Task: estimate the r²SCAN result for GaN (#186) (wurtzite, uniaxial tension along [10-11], all other stress components relaxed).
Answer: distance between the Ga-N neighbours that the load stretches most (at 0% tensile strain) 1.949 Å, distance between the Ga-N neighbours that the load stretches most (at 1% tensile strain) 1.955 Å, distance between the Ga-N neighbours that the load stretches most (at 2.5% tensile strain) 1.967 Å, distance between the Ga-N neighbours that the load stretches most (at 5% tensile strain) 1.990 Å, distance between the Ga-N neighbours that the load stretches most (at 7.5% tensile strain) 2.017 Å and distance between the Ga-N neighbours that the load stretches most (at 10% tensile strain) 2.052 Å